Calculated properties

Within PBE, Pb2ZnSe3 [#139] is found to have a density of 7.243 g/cm³, a mean distance to the nearest neighbour of 2.664 Å, a lattice constant a of 4.327 Å, a lattice constant c of 17.55 Å and a mean distance from the Se site to its first shell of neighbours of 2.862 Å.

HfTiV2Se8 [Cmm2] was studied in PBE, where its density equals 5.792 g/cm³, its mean distance to the nearest neighbour equals 2.485 Å, its lattice constant a equals 8.721 Å, its lattice constant b equals 8.752 Å, its lattice constant c equals 7.212 Å and its mean distance from the Se site to its 3 nearest neighbours equals 2.550 Å.